Simulation summary

[r2SCAN] monoclinic Ca1 O6 Sr5 (space group No. 12): elastic constant (C44) = 65.0 GPa, elastic constant (C55) = 65.5 GPa, elastic constant (C66) = 61.3 GPa, elastic constant (C15) = -5.3 GPa, elastic constant (C25) = 4.8 GPa, elastic constant (C35) = -0.2 GPa
[r2SCAN+U] triclinic iron pyroborate (Fe2B2O5) (space group No. 2): elastic constant (C45) = -10.6 GPa, elastic constant (C46) = 8.7 GPa, elastic constant (C56) = -7.3 GPa
[r2SCAN] rhombohedral Cr1 O12 Y6 (space group No. 148): elastic constant (C11) = 236 GPa, elastic constant (C12) = 134 GPa, elastic constant (C13) = 99.2 GPa, elastic constant (C33) = 256 GPa, elastic constant (C44) = 73.0 GPa, elastic constant (C14) = -8.8 GPa
[r2SCAN] monoclinic Au8 Mg2 Y1 (space group No. 12): elastic constant (C44) = 37.0 GPa, elastic constant (C55) = 20.6 GPa, elastic constant (C66) = 34.5 GPa, elastic constant (C15) = -12.9 GPa, elastic constant (C25) = -3.7 GPa, elastic constant (C35) = 2.9 GPa